## Ru5Rh (11-20) [#187], film thickness 4.0 Å
HSE06 results
remark: doubtful: it includes the strain energy of another functional's geometry
surface energy σ: 3.31 J m-2

## Cr2S3Se [P3m1], neutral Se vacancy, 24-atom cell, from the pure elements
LAK results
remark: doubtful: it includes the strain energy of another functional's geometry
formation energy: -0.79 eV

## FeNiTe, manganese atom occupying an iron lattice site in a sheet, 1/8 substitution
LDA results
density of electronic states g(E) within roughly 0.4 eV on either side of the Fermi level: 0.801 states/eV per atom
spin polarization near the Fermi level: -22.01 %
maximum site-projected spin moment: 3.429 μ_B

## CoCu2Al [C2/m], (010) surface, 6.7 Å film
r2SCAN+rVV10 results
density of electronic states g(E) within roughly 0.2 eV on either side of the Fermi level: 0.453 states/eV per atom
spin polarization near the Fermi level: -13.32 %
maximum site-projected spin moment: 1.767 μ_B

## LaY2IrO7 [#63]
r2SCAN+rVV10 results
net magnetization: 0.18 μB/atom

## Y9Zn2Ga [#65]
SG4 results
density of electronic states g(E) within roughly 0.4 eV on either side of the Fermi level: 1.218 states/eV per atom
excess enthalpy over a mechanical mixture of P4/mmm Y3Zn and P4/mmm Y3Ga: -1.296 meV per atom

## In6Ga2Te5SeS2 [#8]
PBEsol+D3 results
remark: doubtful: it includes the strain energy of another functional's geometry
excess enthalpy over a mechanical mixture of R3m In3GaSe3S and R3m In3GaTe3S: 12.76 meV per atom

## Ga3Al2P5 [Imm2], (010) surface, 9.6 Å film
HSE06 results
electron affinity χ: 4.38 eV